Calculated properties

Within HSE06-D3(BJ)//r2SCAN+rVV10, MoCl5 adsorbed on a full inhibitor layer of ethanol (bound by EtOH + OH* → C2H5O* + H2O; 3.4 per nm²) on amorphous SiO$_{2}$ with 4.1×10¹⁴ OH/cm² (in-plane cell area 1.45 nm²) (remark: not checked against measurements; one patch of a glass that a learned potential made; the slab has a lower form) is found to have an adsorption energy of the intact molecule, negative when bound of -0.81 eV.